Computed values

compound, system, method, remark, V(r = 0.2 Å) [eV], V(r = 0.25 Å) [eV], V(r = 0.3 Å) [eV], V(r = 0.35 Å) [eV], V(r = 0.4 Å) [eV], V(r = 0.45 Å) [eV]
sulfur–chromium neutral-atom pair in isolation, "ΔE = E_pair − ΣE_atom, lowest electronic state identified", scalar-relativistic MP2, not checked against measurements, 7414.5, 4752.8, 3121.0, 2119.8, 1496.1, 1083.6